{"formula": "the gas-phase ligand exchange V(N(CH3)2)4 + AlH3 → VH(N(CH3)2)3 + AlH2(N(CH3)2)", "xc": "ωB97X-D3(BJ)", "transition-state entropy at 298 K and 1 bar (relative to the separated reactants, doublet path, step 1 of 2) [J/(mol K)]": -133.7, "zero-point contribution to the transition-state enthalpy (relative to the separated reactants, doublet path, step 1 of 2) [kJ/mol]": 7.5}